| formula | space group | system | theory | remark | result |
|---|---|---|---|---|---|
| LiPdIn2 | Fm-3m | r2SCAN structure | HSE06 | - | ballistic conductance per unit area across the (001) plane 0.589 ×10¹⁵ S/m²; ballistic conductance per unit area across the (110) plane 0.601 ×10¹⁵ S/m²; ballistic conductance per unit area across the (111) plane 0.628 ×10¹⁵ S/m² |
| dehydrated amorphous SiO2 with strained, exposed Si and a free OH density of 1.4 nm⁻² | - | band of the Si-O stretch of O bonded to Hf and Si (mixed with the Hf-O stretch of O bonded to Hf and Si; one mode per cell) at the reacting site after the step O-H* + HfCl4 → O-HfCl3* + HCl, cell area 1.5 nm² | rev-vdW-DF2 | not checked against measurements; one small patch, and a learned potential made the glass; the product may have lower forms | infrared intensity per cell for polarization perpendicular to the surface 100 km/mol |
| gas-phase reaction WF6 + SiF(OH)(OSiH3)2 → W(OSiF(OSiH3)2)F5 + HF | - | second reactant: a molecular model of a silanol beside a fluoride; surface modeled: silica | ωB97M-V//ωB97X-D3(BJ) | - | ratio of the Eckart tunneling-corrected to the uncorrected rate constant for the highest TS at 100 °C 1.1; ratio of the Eckart tunneling-corrected to the uncorrected rate constant for the highest TS at 200 °C 1.1; ratio of the Eckart tunneling-corrected to the uncorrected rate constant for the highest TS at 300 °C 1; ratio of the Eckart tunneling-corrected to the uncorrected rate constant for the highest TS at 400 °C 1 |
| rhombohedral ZnInGaO4 | R3m | vanadium substituting for Ga, ordered model, q = +2 | HSE06 | its small supercell probably lowers the symmetry | on-site force constant of V along the softest direction 21.1 eV/Å²; intermediate principal value of the onsite force-constant tensor Φii of the vanadium atom 43.7 eV/Å²; on-site spring constant k_max of vanadium in the direction of greatest stiffness 43.7 eV/Å² |